{"formula": "rutile SnO2", "sg": "P42/mnm", "xc": "r²SCAN", "length of lattice vector a [angstrom]": 4.760, "lattice parameter c [angstrom]": 3.201, "calculated density [g/cc]": 6.902, "avg. NN distance rNN [angstrom]": 2.059, "mean separation ⟨d⟩ between tin and its 6 closest neighbors [angstrom]": 2.064, "measured": "a = 4.74 Å, density = 7 g/cm³ (tetragonal)"}
{"formula": "ordered GaP0.5As0.5", "sg": "#8", "case": "Sn_Ga (site 5 of 6), dopant: Sn, 16.7%", "xc": "r²SCAN", "length of lattice vector a [angstrom]": 13.62, "cell parameter along the b axis [angstrom]": 3.945, "lattice parameter c [angstrom]": 11.00, "mean dopant-site bond length (CN = 4) [angstrom]": 2.617, "relative change in volume per atom [%]": 5.229}
{"formula": "AlRhCo2", "sg": "#47", "case": "Ag_Rh, dopant: Ag, 12.5%", "xc": "GGA-PBEsol", "length of lattice vector a [angstrom]": 2.631, "cell parameter along the b axis [angstrom]": 3.561, "lattice parameter c [angstrom]": 5.101, "mean dopant-site bond length (CN = 12) [angstrom]": 2.614, "relative change in volume per atom [%]": 0.827}
{"formula": "Zn2HgSeTe2", "sg": "#156", "case": "Ga_Zn (next to 3 Se and 1 Te), on 1 of 8 sublattice sites", "xc": "GGA-PBEsol", "length of lattice vector a [angstrom]": 4.336, "lattice parameter c [angstrom]": 10.57, "mean dopant-site bond length (CN = 4) [angstrom]": 2.681, "relative change in volume per atom [%]": 1.498}
{"formula": "molybdenum mononitride", "sg": "#194", "case": "Nb_Mo (site 2 of 2), on 1 of 16 sublattice sites", "xc": "GGA-PBE", "length of lattice vector a [angstrom]": 2.864, "lattice parameter c [angstrom]": 11.43, "mean dopant-site bond length (CN = 6) [angstrom]": 2.230, "relative change in volume per atom [%]": 0.421}
{"formula": "ZrPtSi2", "sg": "Pmn21", "xc": "GGA-PBEsol", "length of lattice vector a [angstrom]": 4.063, "cell parameter along the b axis [angstrom]": 5.745, "lattice parameter c [angstrom]": 5.289, "calculated density [g/cc]": 9.214, "avg. NN distance rNN [angstrom]": 2.570, "minimum distance between any two atoms [angstrom]": 2.503}
{"formula": "gallium(III) phosphide", "xc": "GGA-PBEsol", "length of lattice vector a [angstrom]": 5.436, "measured": "a = 5.449 Å (300 K)"}
{"formula": "ordered Sn0.5Ge0.5", "sg": "#216", "xc": "GGA-PBE", "length of lattice vector a [angstrom]": 6.206, "calculated density [g/cc]": 5.318, "avg. NN distance rNN [angstrom]": 2.687, "d_min (non-H atoms only) [angstrom]": 2.687}
{"formula": "In3Al5Sb8", "sg": "Pm", "case": "Te substituting for Sb (site 4 of 8), 1 in 16", "xc": "GGA-PBEsol", "length of lattice vector a [angstrom]": 7.732, "cell parameter along the b axis [angstrom]": 4.490, "lattice parameter c [angstrom]": 14.77, "mean dopant-site bond length (CN = 4) [angstrom]": 2.810, "relative change in volume per atom [%]": 1.103}
{"formula": "TiGe3O8", "sg": "#12", "case": "N_O (site 2 of 3), dopant: N, 4.17%", "xc": "GGA-PBEsol", "length of lattice vector a [angstrom]": 8.972, "cell parameter along the b axis [angstrom]": 5.845, "lattice parameter c [angstrom]": 4.483, "mean dopant-site bond length (CN = 3) [angstrom]": 1.944, "relative change in volume per atom [%]": 0.583}
{"formula": "Pt3Al7", "sg": "Im-3m", "xc": "LDA", "length of lattice vector a [angstrom]": 8.681}
{"formula": "ordered Mg2Sn0.5Si0.5O4", "sg": "#216", "case": "Al_Mg, on 1 of 8 sublattice sites", "xc": "r²SCAN", "length of lattice vector a [angstrom]": 8.350, "mean dopant-site bond length (CN = 6) [angstrom]": 1.963, "relative change in volume per atom [%]": 0.419}
{"formula": "thallium(I) iodide", "case": "2D form", "xc": "GGA-PBE", "length of lattice vector a [angstrom]": 7.076, "cell parameter along the b axis [angstrom]": 7.085, "avg. NN distance rNN [angstrom]": 3.327, "z_max − z_min of the atomic positions [angstrom]": 3.365, "mean separation ⟨d⟩ between thallium and its 5 closest neighbors [angstrom]": 3.498}
{"formula": "CaPtSi3", "sg": "#107", "case": "Sc_Ca, on 1 of 5 sublattice sites", "xc": "r²SCAN", "length of lattice vector a [angstrom]": 4.217, "lattice parameter c [angstrom]": 9.775, "mean dopant-site bond length (CN = 17) [angstrom]": 3.225, "relative change in volume per atom [%]": -1.167}
{"formula": "MgCdZn2O4", "sg": "Pm", "case": "Al substituting for Zn (site 1 of 2), 1 in 8", "xc": "GGA-PBE", "length of lattice vector a [angstrom]": 5.434, "cell parameter along the b axis [angstrom]": 3.344, "lattice parameter c [angstrom]": 5.875, "mean dopant-site bond length (CN = 4) [angstrom]": 1.819, "relative change in volume per atom [%]": -0.370}
{"formula": "GeSiCSn", "sg": "R3m", "case": "Sb substituting for Ge (3-fold site), 1 in 8", "xc": "GGA-PBE", "length of lattice vector a [angstrom]": 3.787, "lattice parameter c [angstrom]": 37.87, "mean dopant-site bond length (CN = 3) [angstrom]": 2.553, "relative change in volume per atom [%]": 3.006}